According to r²SCAN+D4, AlIn<sub>4</sub>P<sub>2</sub>Sb<sub>3</sub> (Cm, monoclinic) (+1% biaxial strain in the (001) plane, other dimensions held) has an energy relative to the unstrained cell of 2.293 meV/atom and a mean in-plane stress, positive in tension of 1.214 GPa.

At the EAM (force field) level, Pd<sub>2</sub>Ta<sub>5</sub> (I4/mmm, tetragonal) (+2.4% biaxial strain in the (001) plane, other dimensions held) shows an energy relative to the unstrained cell of 23.07 meV/atom and a mean in-plane stress, positive in tension of 8.425 GPa.

According to optB86b-vdW, Al<sub>4</sub>AsPSb<sub>2</sub> (R3m, rhombohedral) (+2.4% shear strain between [1-100] and [11-20]) has an energy relative to the unstrained cell of 1.704 meV/atom and a shear stress of 0.884 GPa.

According to PET-MAD-S 1.6 (machine-learned potential), At<sub>4</sub>CdZn (P222<sub>1</sub>, orthorhombic) (+5.4% shear strain between [010] and [001]) (remark: doubtful: it relaxed to a cell whose proportions differ from the given one's by over 8%) has an energy relative to the unstrained cell of 2.615 meV/atom and a shear stress of 0.390 GPa.